Calculated properties

HISS predicts that interstitial H near the interface of Al2O3 on As-terminated In0.5Ga0.5As(001) (defect 1.6 Å deep in In0.5Ga0.5As from its bottom As-terminated (001) face (interface 2, with Al2O3), +1 state bonded to 1 As, -1 state to 1 As) (remark: one site in one model; shallow levels aren't counted) has a stable charge state q at EF = EV (In0.5Ga0.5As) of 1 e and a q (EF at In0.5Ga0.5As CBM) of -1 e.